Simulation summary

| crystal | space group | case | method | remark | result |
|---|---|---|---|---|---|
| SrLaGaO₄ | No. 107 | - | RPA@r2SCAN | - | enthalpy of formation -3.00 eV atom⁻¹ |
| NaLi₂WO₄ | No. 121 | - | PET-OMat-S (machine-learned potential) | - | C11 129.1 GPa; C12 28.00 GPa; C13 36.22 GPa; C33 41.99 GPa; C44 29.19 GPa |
| Ni₄Au₂Ag₃ | No. 12 | - | EAM (force field) | - | lowest optical phonon frequency at Γ (imaginary shown as negative) 58.03 cm^-1 |
| Fe₂Pd₈Ni | No. 12 | - | MACE-MPA-0 (machine-learned potential) | - | B0 163 GPa |
| NbMoSi2C4 | P3m1 | P3m1 order with 20% unlike pairs | PET-OMat-S (machine-learned potential) | - | configurational energy relative to the ordered P3m1 structure containing 40% unlike pairs -92.55 meV atom⁻¹ |
| MgNiPtIn | No. 123 | - | SevenNet-0 (machine-learned potential) | - | B0 127 GPa |
| CuAg₃Zn₂Si₂S₈ | No. 1 | +2% strain along the [010] axis, no transverse cell relaxation | HSE06 | - | calculated energy band gap 2.49 eV |
| C₄H₂₀Cl₆Ir₂O₆ | No. 2 | biaxially strained by +1.6% in the (001) plane | rVV10 | doubtful | electron band mass 3.41 m0 |